* Ag3Dy3Si2Ge (P-62m): HSE06 hybrid DFT computed band gap 0.00 eV